According to B2GP-PLYP-D3(BJ)//ωB97X-D3(BJ), the appearance of H⁺ from gaseous NHCl$_{2}$ under electron impact (co-products: NCl$_{2}$ + 2 e⁻) (remark: not checked against measurements) has a reaction threshold energy from thermochemistry at 0 K of 16.86 eV. According to ωB97M-V//ωB97X-D3(BJ), the gas-phase ion-pair formation e⁻ + SiHBrI → SiHBr⁺ + I⁻ + e⁻ (remark: not checked against measurements) has a reaction threshold energy from thermochemistry at 0 K of 7.79 eV. According to B2GP-PLYP-D3(BJ)//ωB97X-D3(BJ), the gas-phase dissociative ionization e⁻ + ZrCpF3 → ZrF3 + Cp⁺ + 2 e⁻ (remark: not checked against measurements) has a reaction threshold energy from thermochemistry at 0 K of 12.50 eV. At the B2GP-PLYP-D3(BJ)//ωB97X-D3(BJ) level, the gas-phase dissociative ionization e⁻ + Si(OMe)3(O2CH) → Si(OMe)2(O2CH)⁺ + OCH3 + 2 e⁻ (remark: not checked against measurements) shows a reaction threshold energy from thermochemistry at 0 K of 11.00 eV. According to PBE0-D3(BJ)//ωB97X-D3(BJ), dissociative electron capture by gaseous C$_{2}$F$_{5}$Br to form atomic fluorine and CF$_{2}$BrCF$_{2}$⁻ (a loose cluster of fragments) (parent molecule: bromopentafluoroethane) (remark: not checked against measurements) has a reaction threshold energy from thermochemistry at 0 K of 2.44 eV. At the r2SCAN-D4//ωB97X-D3(BJ) level, the formation of the V(OH)$_{3}$⁺/O⁻ ion pair in electron collisions with free VO(OH)$_{3}$ molecules (remark: not checked against measurements) shows a reaction threshold energy from thermochemistry at 0 K of 12.49 eV. At the CCSD(T)//ωB97X-D3(BJ) level, the gas-phase ion-pair formation e⁻ + ReO2Br → ReOBr⁺ + O⁻ + e⁻ (remark: not checked against measurements; some of this molecule's thresholds have a large triples correction) shows a reaction threshold energy from thermochemistry at 0 K of 14.26 eV. At the B2GP-PLYP-D3(BJ)//ωB97X-D3(BJ) level, the CF$_{3}$C + O⁻ channel of DEA to gaseous CF$_{3}$CO (parent molecule: trifluoroacetyl radical) (remark: not checked against measurements) shows a reaction threshold energy from thermochemistry at 0 K of 6.67 eV. At the CCSD(T)//ωB97X-D3(BJ) level, the gas-phase ion-pair formation e⁻ + iPrNH2 → NHiPr⁺ (rearranged) + H⁻ + e⁻ (parent molecule: isopropylamine) (remark: not checked against measurements) shows a reaction threshold energy from thermochemistry at 0 K of 8.42 eV. At the PBE0-D3(BJ)//ωB97X-D3(BJ) level, the gas-phase dissociative ionization e⁻ + CF3COOH → CF3CO2 + H⁺ + 2 e⁻ (parent molecule: trifluoroacetic acid) shows a reaction threshold energy from thermochemistry at 0 K of 18.23 eV. According to r2SCAN-D4//ωB97X-D3(BJ), the formation of the GaF⁺/Br⁻ ion pair in electron collisions with free GaFBr molecules (remark: not checked against measurements) has a reaction threshold energy from thermochemistry at 0 K of 8.75 eV. According to ωB97M-V//ωB97X-D3(BJ), the gas-phase dissociative ionization e⁻ + IrHF3 → IrF3 + H⁺ + 2 e⁻ (remark: not checked against measurements) has a reaction threshold energy from thermochemistry at 0 K of 15.91 eV.